Calculated properties

r2SCAN gives zinc-blende AlP in F-43m (+0.5% biaxial strain in the (001) plane) (remark: doubtful: the result may have an error that comes from the set-up or the analysis) an effective mass of electrons of 0.33 m0.

PBEsol gives tetragonal TaW in P4/mmm (superlattice, 3/3 stacking) a density of states within about 0.4 eV of the Fermi energy of 0.658 states/eV per atom, a free-carrier plasma energy averaged over all directions of 7.013 eV, an ab-plane unscreened plasma frequency of 7.397 eV, a c-axis Drude plasma frequency of 6.175 eV, a ρ0λ averaged over transport directions of 7.031 10⁻¹⁶ Ω m² and a product of resistivity and electron mean free path in the ab plane of 6.262 10⁻¹⁶ Ω m².